Simulation summary

formula, system, functional, remark, non-dissociative adsorption energy (negative if bound) [eV]
clean W(110), "(cyclopentadienyl)tris(dimethylamido)hafnium adsorbed on a full inhibitor layer of 2,2,6,6-tetramethyl-3,5-heptanedione (enol) (bound by Hthd → C11H19O2* + ½ H2; 1.3 per nm²), less one molecule per cell,, 1.48 nm² periodic slab model", optB88-vdW//r²SCAN+rVV10, not checked against measurements, -2.28
amorphous SiO2 surface bearing 4.1 OH groups per nm², "dicarbonyl(cyclopentadienyl)cobalt adsorbed, 1.45 nm² periodic slab model", ωB97M-V//r²SCAN+rVV10, not checked against measurements; one patch of a glass that a learned potential made; the slab has a lower form, -1.00
bare Ru(0001), "dichlorobis(cyclopentadienyl)hafnium adsorbed on a full inhibitor layer of bis(dimethylamino)dimethylsilane (bound by SiMe2(NMe2)2 → SiC6H17N2* + ½ H2; 1.9 per nm²), less one molecule per cell,, 1.57 nm² cell", optB88-vdW//r²SCAN+rVV10, not checked against measurements, -1.32
a-Si3N4 surface bearing 4.3 NH2 groups and 4.3 NH groups per nm², "PCl3 adsorbed, 1.16 nm² periodic slab model", HSE06-D3(BJ)//r²SCAN+rVV10, not checked against measurements; one patch of a glass that a learned potential made; the adsorbed molecule has a nearly broken bond; the slab has a lower form, -1.06